We ran r²SCAN+rVV10 on the band of the bend of SiH bonded to three Si (4 modes per cell) at the reacting site before the step Si-H* + SiMe3Cl → Si-SiMe3* + HCl on Si(100)-(2×1), with one H on each dimer atom (1.2 nm² cell) and found that its harmonic wavenumber of the band's lowest mode is 613 cm-1 and its harmonic wavenumber of the band's highest mode is 621 cm-1.
When the band of the O-H stretch of weakly hydrogen-bonded OH bonded to Si (2 modes per cell) at the reacting site before the step O-HfCl3* + H2O → O-HfCl2(OH)* + HCl (earlier: HfCl4 binds at O-H and loses Cl as HCl) on hydroxylated α-cristobalite SiO2(101) (single silanols, 4.9 OH/nm²) (supercell cross-section 1.6 nm²) is calculated with r²SCAN+rVV10 (remark: such values missed their lab check in r2SCAN+rVV10), the harmonic wavenumber of the band's lowest mode is 3776 cm-1 and the harmonic wavenumber of the band's highest mode is 3783 cm-1.
When the band of the bend of OH bonded to Ge (4 modes per cell) on 2×1-reconstructed (100) face of germanium with each row consisting of identically oriented OH–Ge–Ge–H dimers (supercell cross-section 1.3 nm²) is calculated with r²SCAN+rVV10, the harmonic wavenumber of the band's lowest mode is 928 cm-1 and the harmonic wavenumber of the band's highest mode is 954 cm-1.
When the band of the bend of OH bonded to two Al (the 2nd highest in wavenumber of 3 such; 2 modes per cell) at the reacting site after the step O-H* + SiMe3(NMe2) → O-SiMe3* + HNMe2 on hydroxyl-covered (0001) face of alpha-Al2O3 with 15.3 bridged OH groups/nm² (supercell cross-section 1.4 nm²) is calculated with r²SCAN+rVV10 (remark: such values missed their lab check in r2SCAN+rVV10; the product may have lower forms; less sure, as it couples to atoms that were held), the harmonic wavenumber of the band's lowest mode is 806 cm-1 and the harmonic wavenumber of the band's highest mode is 835 cm-1.
We ran r²SCAN+rVV10 on the band of the bend of NH bonded to two Si (mixed with the torsion of OH bonded to Si; bend of OH bonded to Si; the lower in wavenumber of 2 such; 9 modes per cell) on (0001)-oriented β-Si3N4 with 6.0 OH and 6.0 NH surface species per nm² (supercell cross-section 1.5 nm²) (remark: such values missed their lab check in r2SCAN+rVV10) and found that its harmonic wavenumber of the band's lowest mode is 807 cm-1, its harmonic wavenumber of the band's highest mode is 823 cm-1, its harmonic wavenumber (as seen by a field normal to the surface) is 823 cm-1 and its harmonic wavenumber (as seen by a field parallel to the surface) is 812 cm-1.
We ran r²SCAN+rVV10 on the band of the bend of CH bonded to three Si (2 modes per cell) at the reacting site after the step SiH4(g) → SiH3* + H* (at an atom of a step's edge and the lower terrace's nearest (bare Si and bare C); with very narrow terraces) on otherwise H-covered 4H-SiC(000-1) with bilayer steps (supercell cross-section 2.6 nm²) (remark: the product may have lower forms) and found that its harmonic wavenumber of the band's lowest mode is 955 cm-1 and its harmonic wavenumber of the band's highest mode is 962 cm-1.
We ran r²SCAN+rVV10 on the band of the bend of OH bonded to two Hf (mixed with the skeletal bend at OH bonded to two Hf; symmetric Hf-O stretch of OH bonded to two Hf; the 5th highest in wavenumber of 5 such; 2 modes per cell) at the reacting site after the step O-H* + HfCl4 → O-HfCl3* + HCl on OH-covered monoclinic HfO2(-111) (2.3 terminal OH nm⁻², 2.3 bridging OH nm⁻²) (supercell cross-section 1.3 nm²) (remark: such values missed their lab check in r2SCAN+rVV10; the product may have lower forms; less sure, as it couples to atoms that were held) and found that its harmonic wavenumber of the band's lowest mode is 488 cm-1 and its harmonic wavenumber of the band's highest mode is 493 cm-1.